formula & system & theory & remark & result \\
\hline
am-HfO$_2$ with a surface OH concentration of 6.7 per nm² & N atom (bonded to 2 C and Si) of intact adsorbed SiH2(NMe2)2, adsorbate coverage of 0.84 per nm² & r2SCAN ΔSCF on r2SCAN+rVV10 geometries & not checked against measurements; one small patch, and a learned potential made the glass & core-level N 1s binding-energy shift (relative to N bonded to 2 C and Si in gaseous SiH2(NMe2)2) -0.62 eV; initial-state part of the N 1s shift (relative to N bonded to 2 C and Si in gaseous SiH2(NMe2)2) 0.35 eV; final-state (screening) part of the N 1s shift (relative to N bonded to 2 C and Si in gaseous SiH2(NMe2)2) -0.97 eV \\
Ga$_2$O$_3$ with an amorphous structure & O atom (bonded to 3 Ga; 3.76 Å from the defect) at an O vacancy holding two H (charge +2; as one H on metal and a hydroxyl; the missing O was bonded to 3 Ga; nearest metals Ga at 1.7 Å, Ga at 2.1 Å, Ga at 2.9 Å, Ga at 3.3 Å and Ga at 3.4 Å) & HSE06 on r2SCAN geometries & such values missed their lab check; a learned potential made the glass & quadrupole coupling C_Q of ¹⁷O 4.81 MHz \\
M-phase (P21/c) ZrO$_2$ (001) film with 6 layers of metal ions and vacuum on both sides & unpassivated slab, 2×1 in-plane supercell, 1 Ti in place of Zr per 54 Å², dopants in the second cation plane & one-shot HSE06 on r2SCAN+rVV10 orbitals and geometries & the same calculation in r2SCAN+rVV10 missed its lab check & segregation energy from the film's middle (negative if favorable) -0.270 eV per Ti \\
Co substituting for Si at the Σ9 (221)[1-10] symmetric tilt grain boundary in fluorite CoSi2 & 0.79 solute atoms per nm² & r2SCAN + Landauer transport & this method missed its lab check on pure metals' clean boundaries; a lower, rearranged form isn't counted; what a magnetic solute adds depends strongly on the functional; the functionals differ on the solute's moment; may not be converged & specific resistance added to the clean boundary's 0.78 fΩ m²; specific resistance 2.77 fΩ m²; mean electron reflection probability 69.2 %; Landauer conductance per area 0.2502 ×10¹⁵ S/m² \\